Simulation summary

Q: What does HSE06@PBE give for the (010) surface of ordered Sn0.5Ge0.5O2 (space group P21/c) (7.0 Å film)?
A: The E_vac − E_CBM is 6.20 eV.

Q: What does DFT (PBE) give for the (001) surface of ZnSnO3 (space group C2/m) (15.3 Å film)?
A: The E_vac − E_CBM is 6.04 eV.

Task: estimate the DFT (LDA) result for a free-standing 2D crystal of InTe.
Answer: E_vac − E_CBM 4.09 eV

Q: What does HSE06@PBE give for a (10-10)-oriented film of GaSb (about 11 Å thick)?
A: The E_vac − E_CBM is 3.80 eV.

Task: estimate the HSE06@PBE result for the (0001) surface of beta-Si3N4 (7.3 Å film).
Answer: E_vac − E_CBM 3.41 eV
In the lab, Si3N4 (amorphous) shows an electron affinity of 2.1 eV.

Q: What does DFT (PBEsol) give for the (11-20) surface of Hg3Zn2SeTe4 (space group R3m) (8.8 Å film)?
A: The E_vac − E_CBM is 4.11 eV.

Q: What does DFT (LDA) give for a free-standing 2D crystal of SiAs?
A: The E_vac − E_CBM is 4.07 eV.

Task: estimate the DFT (PBE) result for the (110) surface of zinc-blende CdS (16.8 Å film).
Answer: E_vac − E_CBM 4.62 eV
Experimentally, CdS (P63mc) has an electron affinity of 4.5 eV (n-type).